DFT results

Formula, Symmetry, Case, Functional, Remark, Result, experimental value
RbLuSb2O7, "Ima2, no. 46", -, DFT-r2SCAN, -, heat of formation -2.15 eV atom⁻¹, -
GeTaS4, "P2_1/m, no. 11", -, r²SCAN+rVV10, -, heat of formation -0.74 eV atom⁻¹, -
BiCrGeO5, "P2_12_12_1, no. 19", -, r²SCAN+U+rVV10, the magnetic order is undecided, largest local moment 2.42 Bohr magnetons; magnetization 0.38 T; min(E_non-FM) − E_FM 0.0 meV per magnetic atom, -
NbV2S, "Cmcm, no. 63", -, DFT-r2SCAN, -, density 6.89 g cm⁻³; energy relative to competing phases 50 meV atom⁻¹; cohesive energy E_c 5.32 eV atom⁻¹; density of states at the Fermi energy 0.88 per eV per atom, -
ZrBe3, "R-3m, no. 166", -, DFT-r2SCAN, -, shear modulus of elasticity 93 GPa; Young's modulus of elasticity 222 GPa, -
Mn2SiO4 olivine, -, -, DFT-HSE06, -, calculated minimum direct energy gap 3.80 eV, -
FeS, P2/c, "double counting: fixed, bands: r2scan, kelvin: 600", "r²SCAN+DMFT at 600 K with a fixed double counting, paramagnetic", -, "band gap of the paramagnetic state from DMFT 0.0 eV; largest long-time local moment (z component, paramagnetic DMFT) 2.10 Bohr magnetons; largest equal-time local moment ⟨m_z²⟩^(1/2) from dynamical mean-field theory (DMFT) 2.59 Bohr magnetons", FeS (phase not stated): band gap = 0.1 eV
NdMn2GeSi, I4mm, -, DFT-r2SCAN, -, bulk modulus B_0 86 GPa, -